At the DFT (r2SCAN) level, K2NiH5 (space group P4/mmm) shows a shear modulus of 18 GPa and a Young's modulus of 43 GPa.

At the DFT (r2SCAN) level, AgMg2GaS4 (space group I-42m) shows a shear modulus of 21 GPa and a Young's modulus of 57 GPa.

At the DFT (r2SCAN) level, Ni3N (space group Pm-3m) shows a shear modulus of 59 GPa and a Young's modulus of 160 GPa.

At the DFT (r2SCAN) level, Hf2Ni3Si (space group P63/mmc) shows a shear modulus of 99 GPa and a Young's modulus of 254 GPa.